DFT results

compound & symmetry & system & functional & remark & result \\
\hline
bare Cu(111) surface & - & band of the bend of CH bonded to two C (mixed with the C-C stretch of CH bonded to two C; the highest in wavenumber of 8 such; 2 modes per cell) at the reacting site after the step aniline → NHPh* + H* (aniline dissociates at a bond to H), slab model with a cell area of 0.9 nm² & DFT-PBEsol & such values missed their lab check in r2SCAN+rVV10; the product may have lower forms & harmonic wavenumber (intensity-weighted mean) 1433 cm-1 \\
hcp Co & P63/mmc & Li on Co's site & RPBE & this method missed its lab check & lowest principal value of the elastic dipole (positive if it expands the crystal) 0.3 eV; middle principal value of the elastic dipole (positive if it expands the crystal) 0.3 eV; highest principal value of the elastic dipole (positive if it expands the crystal) 1.1 eV \\
alpha-alumina & R-3c, No. 167 & N_O–V_O complex, most stable geometry for each charge state & DD-r2SCAN & not checked against measurements & relaxation volume (charge -1, Fermi level at the valence band top) 1.8 Å³; relaxation volume (charge -1, Fermi level at the conduction band bottom) -6.3 Å³; slope of the formation energy with tensile biaxial strain in the (001) plane (charge -1, Fermi level at the valence band top) -132 meV/%; slope of the formation energy with tensile strain under uniaxial stress along [100] (charge -1, Fermi level at the valence band top, minimum over orientations) -76 meV/%; slope of the formation energy with tensile strain under uniaxial stress along [100] (charge -1, Fermi level at the valence band top, maximum over orientations) -16 meV/% \\
isolated system of one neutral helium atom and one neutral oxygen atom & - & state: lowest found, energy reference: free atoms & scalar-relativistic PBE0 & not checked against measurements & interaction energy (0.25 Å apart) 274.9 eV; interaction energy (0.3 Å apart) 178.4 eV; interaction energy (0.35 Å apart) 117.9 eV; interaction energy (0.4 Å apart) 78.90 eV; interaction energy (0.45 Å apart) 53.33 eV; interaction energy (0.5 Å apart) 36.33 eV \\